Computed values

Q: What does r2SCAN give for Er4 F1 Na5 O16 Si4 (#82)?
A: The field gradient Vzz (Si) is 1.33 ×10²¹ V/m², the field gradient's asymmetry (Si) is 0.29, the field gradient Vzz (F) is -4.48 ×10²¹ V/m² and the field gradient's asymmetry (F) is 0.00.

Q: What does r2SCAN+rVV10 give for P1 Se5 Y5 (#12)?
A: The volume is 25.3 Å³ per atom.

Q: What does r2SCAN give for Cs3 O9 Pb1 Pu2 (#8)?
A: The mean electron mass is 7.50 electron masses.

Task: estimate the r2SCAN result for Pd8 Sn2 Ti1 (#12).
Answer: plasma frequency 3.04 eV, rms Fermi velocity 3.53 ×10⁵ m/s, resistivity times mean free path 21.0 ×10⁻¹⁶ Ω m², lowest plasma frequency 2.67 eV, highest plasma frequency 3.55 eV and resistivity times mean free path along best axis 15.8 ×10⁻¹⁶ Ω m²

Q: What does r2SCAN+rVV10 give for Br3 Cl1 Cu1 Tl2 (#71)?
A: The nearest neighbours (Cu–Cl) is 2.42 Å, the nearest neighbours (Cu–Br) is 2.54 Å and the nearest neighbours (Tl–Br) is 3.24 Å.

Task: estimate the r2SCAN result for Hf2TiC3 (Pnma).
Answer: plasma frequency 3.29 eV, rms Fermi velocity 6.26 ×10⁵ m/s, resistivity times mean free path 30.4 ×10⁻¹⁶ Ω m², lowest plasma frequency 3.15 eV, highest plasma frequency 3.39 eV and resistivity times mean free path along best axis 29.1 ×10⁻¹⁶ Ω m²

Q: What does r2SCAN give for HfNb2Mo8 (C2/m)?
A: The states at the Fermi level is 0.49 per eV per atom.

Task: estimate the r2SCAN result for Al1 Au4 La1 Mg2 (#166).
Answer: nearest neighbours (Mg–Au) 2.72 Å, nearest neighbours (Au–Al) 2.73 Å and nearest neighbours (La–Au) 3.19 Å